Crystal; Symmetry; Theory; Result
Ni5Sn3; C2/c; r²SCAN; "intraband plasma frequency 3.66 eV; v_F,rms 3.47 ×10⁵ m/s; λ × ρ_0 13.9 ×10⁻¹⁶ Ω m²; ω_p,min 3.16 eV; maximum Drude plasma frequency 3.92 eV; resistivity × MFP along the best axis 12.7 ×10⁻¹⁶ Ω m²"
CuMnSbS4; Imma; r²SCAN; "intraband plasma frequency 2.10 eV; v_F,rms 3.08 ×10⁵ m/s; λ × ρ_0 36.9 ×10⁻¹⁶ Ω m²; ω_p,min 2.01 eV; maximum Drude plasma frequency 2.28 eV; resistivity × MFP along the best axis 33.5 ×10⁻¹⁶ Ω m²"
PaCe2K3S6; C2/m; r2SCAN+rVV10; "intraband plasma frequency 0.81 eV; v_F,rms 1.14 ×10⁵ m/s; λ × ρ_0 103 ×10⁻¹⁶ Ω m²; ω_p,min 0.69 eV; maximum Drude plasma frequency 0.90 eV; resistivity × MFP along the best axis 82.1 ×10⁻¹⁶ Ω m²"
AlMn4Ta; F-43m; r²SCAN; "intraband plasma frequency 2.59 eV; v_F,rms 2.11 ×10⁵ m/s; λ × ρ_0 16.6 ×10⁻¹⁶ Ω m²"
AlRh5Ca2Si2; P4/mbm; r²SCAN; "intraband plasma frequency 2.91 eV; v_F,rms 4.63 ×10⁵ m/s; λ × ρ_0 28.5 ×10⁻¹⁶ Ω m²; ω_p,min 2.60 eV; maximum Drude plasma frequency 3.44 eV; resistivity × MFP along the best axis 18.6 ×10⁻¹⁶ Ω m²"
In2RuLa8; C2/m; r²SCAN; "intraband plasma frequency 2.22 eV; v_F,rms 2.61 ×10⁵ m/s; λ × ρ_0 27.9 ×10⁻¹⁶ Ω m²; ω_p,min 1.93 eV; maximum Drude plasma frequency 2.58 eV; resistivity × MFP along the best axis 22.0 ×10⁻¹⁶ Ω m²"
Nb3Ta2Ti2; C2/m; r²SCAN; "intraband plasma frequency 5.05 eV; v_F,rms 3.29 ×10⁵ m/s; λ × ρ_0 6.87 ×10⁻¹⁶ Ω m²; ω_p,min 4.29 eV; maximum Drude plasma frequency 6.04 eV; resistivity × MFP along the best axis 4.71 ×10⁻¹⁶ Ω m²"
Hf2ScSr3As6; C2/m; r2SCAN+rVV10; "intraband plasma frequency 2.62 eV; v_F,rms 5.32 ×10⁵ m/s; λ × ρ_0 40.3 ×10⁻¹⁶ Ω m²; ω_p,min 2.00 eV; maximum Drude plasma frequency 2.89 eV; resistivity × MFP along the best axis 33.1 ×10⁻¹⁶ Ω m²"
Ni2HfGa; P63/mmc; r²SCAN; "intraband plasma frequency 4.54 eV; v_F,rms 4.41 ×10⁵ m/s; λ × ρ_0 11.4 ×10⁻¹⁶ Ω m²; ω_p,min 3.35 eV; maximum Drude plasma frequency 5.03 eV; resistivity × MFP along the best axis 9.62 ×10⁻¹⁶ Ω m²"
Ag3SrBa2; P4/mmm; r²SCAN; "intraband plasma frequency 4.07 eV; v_F,rms 4.75 ×10⁵ m/s; λ × ρ_0 15.5 ×10⁻¹⁶ Ω m²; ω_p,min 3.94 eV; maximum Drude plasma frequency 4.14 eV; resistivity × MFP along the best axis 14.7 ×10⁻¹⁶ Ω m²"
SnLa6S4; Cmcm; r2SCAN+rVV10; "intraband plasma frequency 2.40 eV; v_F,rms 3.22 ×10⁵ m/s; λ × ρ_0 30.3 ×10⁻¹⁶ Ω m²; ω_p,min 1.78 eV; maximum Drude plasma frequency 2.91 eV; resistivity × MFP along the best axis 23.4 ×10⁻¹⁶ Ω m²"
Rh3Pt2Ga3; Immm; r²SCAN; "intraband plasma frequency 3.97 eV; v_F,rms 3.60 ×10⁵ m/s; λ × ρ_0 13.1 ×10⁻¹⁶ Ω m²; ω_p,min 3.77 eV; maximum Drude plasma frequency 4.15 eV; resistivity × MFP along the best axis 11.4 ×10⁻¹⁶ Ω m²"